First-principles data

compound & space group & case & functional & remark & result \\
\hline
Zn2HgS2Te & I-4m2 & - & PET-OMat-S (machine-learned potential) & - & shear modulus (VRH average) 22.22 GPa; modulus of elasticity (Hill average) 58.29 GPa; elastic modulus C11 89.21 GPa; elastic modulus C12 22.81 GPa; elastic modulus C13 42.77 GPa; elastic modulus C33 69.36 GPa \\
Ba3SiO & Imma & - & DFT-PBEsol & - & shear modulus (VRH average) 16.66 GPa; modulus of elasticity (Hill average) 44.21 GPa; isotropic Poisson ratio (VRH) 0.327; polycrystalline longitudinal elastic wave velocity v_l 3.572 km/s; polycrystalline transverse sound velocity 1.811 km/s; θ_D^el 194.9 K \\
cubic La2CdS4 & Fd-3m & - & SevenNet-0 (machine-learned potential) & - & shear modulus (VRH average) 18.14 GPa; modulus of elasticity (Hill average) 48.37 GPa; elastic modulus C11 69.23 GPa; elastic modulus C12 37.85 GPa; elastic modulus C44 19.99 GPa; isotropic Poisson ratio (VRH) 0.333 \\
cubic palladium diphosphide & Pa-3 & on the lattice of NiP2 & PET-OMat-S (machine-learned potential) & - & shear modulus (VRH average) 111.4 GPa; modulus of elasticity (Hill average) 297.0 GPa; elastic modulus C11 513.7 GPa; elastic modulus C12 188.8 GPa; elastic modulus C44 86.15 GPa; isotropic Poisson ratio (VRH) 0.333 \\
La4AuAg2Ga & R-3m & - & SevenNet-l3i5 (machine-learned potential) & - & shear modulus (VRH average) 13.73 GPa; modulus of elasticity (Hill average) 37.85 GPa; elastic modulus C11 71.87 GPa; elastic modulus C12 42.73 GPa; elastic modulus C13 40.32 GPa; elastic modulus C33 75.99 GPa \\
CaTa7O9 & P4/mmm & - & MACE-MPA-0 (machine-learned potential) & - & shear modulus (VRH average) 71.96 GPa; modulus of elasticity (Hill average) 192.6 GPa; elastic modulus C11 359.9 GPa; elastic modulus C12 139.5 GPa; elastic modulus C13 141.3 GPa; elastic modulus C33 249.2 GPa \\
tetragonal Y4CGa2 & I4/mmm & - & hybrid DFT (HSE06) & - & shear modulus (VRH average) 32.52 GPa; modulus of elasticity (Hill average) 84.16 GPa; elastic modulus C11 156.0 GPa; elastic modulus C12 8.40 GPa; elastic modulus C13 42.80 GPa; elastic modulus C33 112.7 GPa \\
CsNbCl3 & P63/mmc & - & MACE-MPA-0 (machine-learned potential) & doubtful: it relaxed to a cell whose proportions differ from the given one's by over 8% & shear modulus (VRH average) 6.56 GPa; modulus of elasticity (Hill average) 17.12 GPa; elastic modulus C11 21.06 GPa; elastic modulus C12 11.01 GPa; elastic modulus C13 8.99 GPa; elastic modulus C33 32.29 GPa \\
monoclinic Co3Ni3Cu & Cm & - & MACE-MPA-0 (machine-learned potential) & - & shear modulus (VRH average) 96.99 GPa; modulus of elasticity (Hill average) 250.2 GPa; isotropic Poisson ratio (VRH) 0.290; polycrystalline longitudinal elastic wave velocity v_l 6.066 km/s; polycrystalline transverse sound velocity 3.301 km/s; θ_D^el 491.5 K \\
rhombohedral magnesium hexafluorotitanate & R-3 & - & HISS & doubtful: the cell may not be fully relaxed & shear modulus (VRH average) 39.90 GPa; modulus of elasticity (Hill average) 91.62 GPa; elastic modulus C11 89.53 GPa; elastic modulus C12 -1.20 GPa; elastic modulus C13 32.33 GPa; elastic modulus C33 94.87 GPa \\
monoclinic Sr2SnS3 & C2/c & - & SevenNet-l3i5 (machine-learned potential) & - & shear modulus (VRH average) 24.83 GPa; modulus of elasticity (Hill average) 63.79 GPa; highest Gamma-point phonon wavenumber of the calculated cell 230.7 cm-1; ΔE relative to the Immm configuration -0.312 meV atom⁻¹; isotropic Poisson ratio (VRH) 0.285; polycrystalline longitudinal elastic wave velocity v_l 4.566 km/s \\
trigonal Ge2CdBr6 & P-31m & - & DFT (LDA) & - & shear modulus (VRH average) 13.21 GPa; modulus of elasticity (Hill average) 34.62 GPa; elastic modulus C11 54.55 GPa; elastic modulus C12 20.45 GPa; elastic modulus C13 21.69 GPa \\
tetragonal Fe3Pt2Pd3 & P-4m2 & - & EAM (force field) & - & shear modulus (VRH average) 59.02 GPa; modulus of elasticity (Hill average) 162.2 GPa; elastic modulus C11 262.6 GPa; elastic modulus C12 197.1 GPa; elastic modulus C13 193.1 GPa; elastic modulus C33 243.3 GPa \\
Y3Cu3SeS5 & P31m & - & PET-OMat-S (machine-learned potential) & - & shear modulus (VRH average) 34.43 GPa; modulus of elasticity (Hill average) 89.27 GPa; elastic modulus C11 129.5 GPa; elastic modulus C12 43.84 GPa; elastic modulus C13 45.51 GPa; elastic modulus C33 129.4 GPa \\
rhombohedral Pt2Pb5 & R-3m & on the lattice of Pt2Sn5 & PET-OMAD-S (machine-learned potential) & - & shear modulus (VRH average) 16.99 GPa; modulus of elasticity (Hill average) 48.70 GPa; elastic modulus C11 141.2 GPa; elastic modulus C12 110.4 GPa; elastic modulus C13 111.9 GPa; elastic modulus C33 147.8 GPa \\
tetragonal NiAg7 & I4/mmm & - & EAM (force field) & - & shear modulus (VRH average) 34.84 GPa; modulus of elasticity (Hill average) 94.64 GPa; elastic modulus C11 136.8 GPa; elastic modulus C12 100.7 GPa; elastic modulus C13 97.78 GPa; elastic modulus C33 135.7 GPa \\
rhombohedral Ga3N2As & R32 & - & r²SCAN+rVV10 & - & shear modulus (VRH average) 17.06 GPa; modulus of elasticity (Hill average) 44.97 GPa; elastic modulus C11 187.5 GPa; elastic modulus C12 69.76 GPa; elastic modulus C13 10.71 GPa \\
In3Ga3Sb5As & Pm & - & PET-MAD-S 1.6 (machine-learned potential) & - & shear modulus (VRH average) 18.10 GPa; modulus of elasticity (Hill average) 47.75 GPa; isotropic Poisson ratio (VRH) 0.319; empirical Vickers hardness estimate 2.733 GPa; polycrystalline longitudinal elastic wave velocity v_l 3.587 km/s; polycrystalline transverse sound velocity 1.850 km/s \\
LaGaO3 & Imma & - & SevenNet-0+D3(BJ) (machine-learned potential) & - & shear modulus (VRH average) 51.31 GPa; modulus of elasticity (Hill average) 139.4 GPa; isotropic Poisson ratio (VRH) 0.359; polycrystalline longitudinal elastic wave velocity v_l 5.705 km/s; polycrystalline transverse sound velocity 2.678 km/s; θ_D^el 393.0 K \\
trigonal CaMg5As4 & P-3m1 & - & PET-MAD-S 1.6 (machine-learned potential) & - & shear modulus (VRH average) 31.85 GPa; modulus of elasticity (Hill average) 79.93 GPa; elastic modulus C11 107.3 GPa; elastic modulus C12 41.61 GPa; elastic modulus C13 24.93 GPa; elastic modulus C33 94.75 GPa \\
rhombohedral ordered In0.8Al0.2Sb & R-3m & - & PET-MAD-S 1.6 (machine-learned potential) & - & shear modulus (VRH average) 25.58 GPa; modulus of elasticity (Hill average) 66.08 GPa; elastic modulus C11 85.82 GPa; elastic modulus C12 31.81 GPa; elastic modulus C13 41.64 GPa; elastic modulus C33 73.99 GPa \\
Ti4FePd3 & P4/mmm & - & SevenNet-0 (machine-learned potential) & - & shear modulus (VRH average) 24.86 GPa; modulus of elasticity (Hill average) 70.88 GPa; elastic modulus C11 171.0 GPa; elastic modulus C12 144.6 GPa; elastic modulus C13 151.3 GPa; elastic modulus C33 199.7 GPa \\
trigonal Nb3Cr2Mo4 & P-3m1 & - & DFT (r2SCAN) & - & shear modulus (VRH average) 89.88 GPa; modulus of elasticity (Hill average) 238.7 GPa; elastic modulus C11 347.3 GPa; elastic modulus C12 160.8 GPa; elastic modulus C13 186.1 GPa; elastic modulus C33 322.2 GPa \\
orthorhombic MgIrCuZn & Pmmm & - & SevenNet-l3i5 (machine-learned potential) & doubtful: it relaxed to a cell whose proportions differ from the given one's by over 8% & shear modulus (VRH average) 40.42 GPa; modulus of elasticity (Hill average) 110.4 GPa; isotropic Poisson ratio (VRH) 0.366; polycrystalline longitudinal elastic wave velocity v_l 4.381 km/s; polycrystalline transverse sound velocity 2.013 km/s; θ_D^el 277.7 K \\